Formula, Symmetry, System, Theory, Result
TiMoN2, P63/mmc, -1% biaxial strain in the (0001) plane, DFT (LDA), cell volume per atom 9.3 Å³ per atom
NiSb, "Fm-3m, no. 225", -, MACE-MPA-0 (machine-learned potential), relative energy E_rel (reference: P63/mmc structure) 286.5 meV per atom
NaMoSO, "R3m, no. 160", "(0001) in-plane biaxial strain of +2%, no out-of-plane cell relaxation", DFT-r2SCAN, computed band gap 0.00 eV
CdZnSSe, "Cm, no. 8", "(010) biaxial strain, ε = +1.5%", PET-MAD-S 1.6+D3(BJ) (machine-learned potential), cell volume per atom 23.9 Å³ per atom